## C2HfSi(11-20) surface (R3m, rhombohedral), thickness t = 8.3 Å
PBE0@PBE results
calculated band gap Eg: 2.13 eV